[DFT (PBEsol)] BiYNa2Te4 (P2/m, No. 10): wavenumber of the lowest-lying optical phonon at the Brillouin zone centre (negative if imaginary) = 34.76 cm^-1, direction-averaged optical dielectric constant = 10.09, polarization-averaged long-wavelength refractive index = 3.176
[PET-MAD-S 1.6 (machine-learned potential)] Al6N2P2SbAs (P1): wavenumber of the lowest-lying optical phonon at the Brillouin zone centre (negative if imaginary) = 94.39 cm^-1
[DFT (PBEsol)] SnZnPb2Se4 (P2/m, No. 10): wavenumber of the lowest-lying optical phonon at the Brillouin zone centre (negative if imaginary) = -40.88 cm^-1
[MACE-MPA-0 (machine-learned potential)] Al4Ni2ScLa (Amm2, No. 38): wavenumber of the lowest-lying optical phonon at the Brillouin zone centre (negative if imaginary) = 105.6 cm^-1
[DFT (PBEsol)] MgInNO (Pmc21): wavenumber of the lowest-lying optical phonon at the Brillouin zone centre (negative if imaginary) = 77.85 cm^-1
[PET-MAD-S 1.6+D3(BJ) (machine-learned potential)] TiAgCuFr2Se4 (C222, No. 21), fixed Fr2CuAgTiTe4 cell: wavenumber of the lowest-lying optical phonon at the Brillouin zone centre (negative if imaginary) = -29.63 cm^-1
[r²SCAN+D3(BJ)] SnHf2S2Se4 (P3m1, No. 156), under biaxial strain of -1.5% in the (0001) plane: wavenumber of the lowest-lying optical phonon at the Brillouin zone centre (negative if imaginary) = 17.58 cm^-1
[PET-MAD-S 1.6 (machine-learned potential)] KNa4Cl5 (R-3m): wavenumber of the lowest-lying optical phonon at the Brillouin zone centre (negative if imaginary) = 57.06 cm^-1
[PET-MAD-S 1.6 (machine-learned potential)] Cu2SrSe2 (I4/mmm, No. 139): wavenumber of the lowest-lying optical phonon at the Brillouin zone centre (negative if imaginary) = 80.75 cm^-1
[DFT (PBEsol)] Mg2Ca7SrBa2 (I4mm, No. 107): wavenumber of the lowest-lying optical phonon at the Brillouin zone centre (negative if imaginary) = 46.15 cm^-1
[EAM (force field)] PdPt3 (I4/mmm, No. 139), under biaxial strain of +3% in the (001) plane: wavenumber of the lowest-lying optical phonon at the Brillouin zone centre (negative if imaginary) = 97.66 cm^-1
[DFT (r2SCAN)] Al2InPAs2 (Immm, No. 71), fixed GaAl2PAs2 cell: wavenumber of the lowest-lying optical phonon at the Brillouin zone centre (negative if imaginary) = 94.29 cm^-1